DFT results

According to harmonic transition-state theory on RPBE//rev-vdW-DF2, the elementary step H2* → 2H* on Rh(111) in the presence of 7.9 NH* per nm² (1.01 nm² surface supercell) (remark: the layer rearranges into a higher form than its reference, and a lower one may exist) has a log10 of the forward rate constant in s⁻¹ at 200 °C of 4.6, a log10 of the forward rate constant in s⁻¹ at 300 °C of 5.8, a log10 of the forward rate constant in s⁻¹ at 400 °C of 6.6, a log₁₀(k_−1/s⁻¹), reverse step, per site with θ = 1 for each reacting adsorbate, T = 300 °C of 10.7 and a log₁₀ of the reaction probability per gas-surface collision at 300 °C, without blocking by the layer of -7.9.